[PET-MAD-S 1.6 (machine-learned potential)] wurtzite AlAs (P6₃mc): lowest zone-center optical phonon frequency (negative if imaginary) = 76.94 1/cm
[PET-OMat-S+D3(BJ) (machine-learned potential)] InB6N7 (Fmm2): lowest zone-center optical phonon frequency (negative if imaginary) = -128.1 1/cm
[PBE] tetragonal SnHfSrBaO₆ (I-4): lowest zone-center optical phonon frequency (negative if imaginary) = -43.67 1/cm, average electronic part of the relative permittivity = 4.390, isotropically averaged refractive index n(λ → ∞) = 2.095, refractive index difference ne − no = 0.019
[PBEsol] low quartz (SiO₂), +3.6% (0001) biaxial strain, out-of-plane dimension fixed: lowest zone-center optical phonon frequency (negative if imaginary) = 88.98 1/cm, average electronic part of the relative permittivity = 2.388, isotropically averaged refractive index n(λ → ∞) = 1.545, refractive index difference ne − no = -0.002; vs observed: unstrained SiO2 (quartz (amethyst), P3121): size of the birefringence 0.009 (single crystal); unstrained SiO2 (quartz, P3121): refractive index 1.544 (at 589 nm, birefringent); unstrained SiO2 (α-quartz, P3121): electronic permittivity 2.4
[PET-MAD-S 1.6 (machine-learned potential)] cubic TlYRbCsCl₆ (F-43m): lowest zone-center optical phonon frequency (negative if imaginary) = -63.19 1/cm
[MACE-MPA-0 (machine-learned potential)] monoclinic Ru₄YLaSb₄ (C2/m): lowest zone-center optical phonon frequency (negative if imaginary) = 47.16 1/cm
[SevenNet-0+D3(BJ) (machine-learned potential)] stannite-type CdCu₂SiTe₄, under an applied pressure of 2 GPa (remark: doubtful: it relaxed to a cell whose proportions differ from the given one's by over 8%): lowest zone-center optical phonon frequency (negative if imaginary) = 23.72 1/cm
[PBE+D3(BJ)] SbAlSe2Te (R3m), on the lattice of SbScSe2Te: lowest zone-center optical phonon frequency (negative if imaginary) = 45.94 1/cm